DFT results

According to MACE-MPA-0 (machine-learned potential), Pd5Cu (space group P-62m) has an enthalpy of formation of -0.02 eV atom⁻¹.
According to PET-MAD-S 1.6 (machine-learned potential), ZrPd (space group P4/nmm) has a lowest optical-branch frequency at the BZ center (negative for an imaginary mode) of 93.44 cm^-1.
According to r²SCAN+D3(BJ), HfTiZr2O8 (space group C2) has a mean bond length between the O site and its 3 nearest neighbours of 2.072 angstrom.
At the r2SCAN level, Ta6CrOsRu4 (space group Immm) (at 1.5 GPa) shows a volume of 15.5 Å³/atom.